{"compound": "m-HfO₂", "system": "F on the O site neighboring Nb on the Hf site (F(O)–Nb(Hf)), charge +1, spin 1/2, on the O site with 3 Hf at a mean 2.08 Å, about C1 symmetry, nucleus: Hf with 7 O at 2.04 to 2.25 Å, 3.37 Å from the atom with the most spin", "method": "PBEsol on HSE06 geometries", "net spin on the atom (in its Voronoi cell) [electrons]": 0.005}
{"compound": "4H-SiC", "space_group": "P63mc", "system": "Ca on Si's site, 4H polytype, charge -1, spin 1/2, on the quasi-cubic site of Si, about Cs symmetry, nucleus: Si with 4 C at 1.85 to 1.89 Å, 4.44 Å from the atom with the most spin, mean of 2 alike", "method": "r2SCAN on HSE06 geometries", "net spin on the atom (in its Voronoi cell) [electrons]": 0.010}